First-principles data

compound & symmetry & system & method & result \\
\hline
Ta3Au2 & I4/mmm, no. 139 & spin-restricted & r²SCAN & density 17.72 g/cm3; energy of cohesion 6.31 eV atom⁻¹; density of states at the Fermi level 0.622 per eV per atom \\
KCuS & I4/mmm, no. 139 & - & r²SCAN+rVV10 & density 2.55 g/cm3; ΔE vs. competing phases 63 meV atom⁻¹; energy of cohesion 3.51 eV atom⁻¹ \\
ScIn3O3 & P4/mmm, no. 123 & - & r²SCAN & density 6.55 g/cm3; ΔE vs. competing phases 270 meV atom⁻¹; energy of cohesion 4.59 eV atom⁻¹; density of states at the Fermi level 0.13 per eV per atom \\
ZrRuF8 & P2/m & - & r²SCAN+rVV10 & density 4.38 g/cm3; ΔE vs. competing phases 32 meV atom⁻¹; energy of cohesion 4.96 eV atom⁻¹ \\
MgSc3GeN5 & Pm, no. 6 & - & r²SCAN & density 4.23 g/cm3; energy of cohesion 5.59 eV atom⁻¹ \\
LiCu3Ga4S8 & P-4, no. 81 & - & r²SCAN & density 4.04 g/cm3; ΔE vs. competing phases 3 meV atom⁻¹; energy of cohesion 3.85 eV atom⁻¹ \\
InO (indium monoxide) & I4/mmm, no. 139 & - & r²SCAN+U & density 5.96 g/cm3 \\
ordered Ta0.25Nb0.75BeB & P42cm, no. 101 & - & r²SCAN & density 7.45 g/cm3; ΔE vs. competing phases -1 meV atom⁻¹; energy of cohesion 6.32 eV atom⁻¹; density of states at the Fermi level 0.05 per eV per atom \\
FeTa2Te6 & C2/m, no. 12 & - & r²SCAN+rVV10 & density 8.22 g/cm3; ΔE vs. competing phases 77 meV atom⁻¹; energy of cohesion 4.32 eV atom⁻¹; density of states at the Fermi level 0.38 per eV per atom \\
Bi3TcO7 & P21, no. 4 & - & r²SCAN & density 8.78 g/cm3; energy of cohesion 4.38 eV atom⁻¹; density of states at the Fermi level 0.21 per eV per atom \\
HgZnAs4 & C2 & - & r²SCAN & density 6.48 g/cm3; ΔE vs. competing phases 49 meV atom⁻¹; energy of cohesion 2.30 eV atom⁻¹ \\
ordered MnSn0.5Si0.5O3 & P-1, no. 2 & - & r²SCAN+U+rVV10 & density 4.85 g/cm3; ΔE vs. competing phases 65 meV atom⁻¹ \\
BiMg2Fe3O9 & P6322, no. 182 & - & r²SCAN+U & density 5.55 g/cm3; ΔE vs. competing phases 31 meV atom⁻¹ \\
ZnAl2SiN4 & Cmc21, no. 36 & - & r²SCAN & density 4.08 g/cm3; ΔE vs. competing phases -3 meV atom⁻¹; energy of cohesion 5.36 eV atom⁻¹ \\
CdMnO3 & R-3c, no. 167 & - & r²SCAN+U & density 6.96 g/cm3; ΔE vs. competing phases 96 meV atom⁻¹ \\
yttrium ruthenate pyrochlore & - & - & r²SCAN & density 6.25 g/cm3; ΔE vs. competing phases -19 meV atom⁻¹; energy of cohesion 6.16 eV atom⁻¹ \\
Sn4Si & P-3m1 & - & r²SCAN & density 5.34 g/cm3; ΔE vs. competing phases 288 meV atom⁻¹; energy of cohesion 3.25 eV atom⁻¹; density of states at the Fermi level 0.29 per eV per atom \\
Cd2Ru2O7 & Fd-3m & - & r²SCAN & density 6.88 g/cm3; ΔE vs. competing phases -99 meV atom⁻¹; energy of cohesion 4.36 eV atom⁻¹ \\
Au2SnO4 & C2/c, no. 15 & - & r²SCAN+rVV10 & density 10.11 g/cm3; ΔE vs. competing phases 99 meV atom⁻¹; energy of cohesion 4.03 eV atom⁻¹; density of states at the Fermi level 0.30 per eV per atom \\
La3CuO4N & C2/m, no. 12 & - & r²SCAN & density 6.78 g/cm3; energy of cohesion 6.20 eV atom⁻¹ \\
Ba6Si2OS & P21/c, no. 14 & - & r²SCAN+rVV10 & density 4.48 g/cm3; energy of cohesion 4.19 eV atom⁻¹ \\
Li5Cd4Al2VS12 & P-4 & - & r²SCAN & density 3.09 g/cm3; energy of cohesion 3.61 eV atom⁻¹ \\
Mn2Au3 & I4/mmm, no. 139 & - & r²SCAN+rVV10 & density 14.21 g/cm3; energy of cohesion 3.99 eV atom⁻¹; density of states at the Fermi level 0.264 per eV per atom \\
CaFe2O3 & Pmmn, no. 59 & - & r²SCAN+U & density 4.11 g/cm3; ΔE vs. competing phases 66 meV atom⁻¹ \\